Simulation summary

crystal; system; theory; remark; result
Ti on the Ni site at the coincidence interface between NiAl(110) and O-terminated α-quartz SiO2(0001); solute on an Ni site 0.9 Å from the interface, one per 1.74 nm², 15:8 cell match, 30° rotation, SiO2 strain 2.9% and 0.8%; DFT-r2SCAN; "not checked against measurements; an idealized interface, with no sites tried inside the SiO2; the partner has distorted"; segregation energy from a substitutional site in bulk NiAl (negative if bound) -2.13 eV
Si on an Al site at the Σ7 (321)[-111] symmetric tilt grain boundary of CsCl-structured NiAl; substitutional at an Al site 1.1 Å from the GB plane, one solute per 0.92 nm²; DFT-r2SCAN; not checked against measurements; segregation energy from a substitutional site in bulk NiAl (negative if bound) -0.05 eV
S substituting for Ni at the coincidence interface of NiAl(110) with Ta-terminated WC-type TaN(0001); one solute atom per 1.51 nm², matched at 13:20 surface cells, rotated by 16.1°, TaN strained by 1.5% and -0.6%; DFT-r2SCAN; "not checked against measurements; an idealized interface, with no sites tried inside the TaN"; segregation energy from a substitutional site in bulk NiAl (negative if bound) (most stable site) -2.19 eV
substitutional Cl on the Al site at the NiAl(110)/Ru(0001) coincidence interface; one solute per 0.93 nm² of interface, lattice-matched at 8:15 surface cells with a 30° twist, mismatch strain of -0.2% and -2.2% taken up by Ru; RPBE; "not checked against measurements; an idealized interface, with no sites tried inside the Ru"; segregation energy from a substitutional site in bulk NiAl (negative if bound) (most stable site) -0.63 eV
S substituting for Ni at the coincidence interface of NiAl(110) with bcc Ta(110); one solute atom per 0.70 nm², matched at 2:3 surface cells, rotated by 0°, Ta strained by 0.1% and 0.1%; RPBE; "not checked against measurements; an idealized interface, with no sites tried inside the Ta; the solute relaxes over 1 Å off that site"; segregation energy from a substitutional site in bulk NiAl (negative if bound) (most stable site) -2.11 eV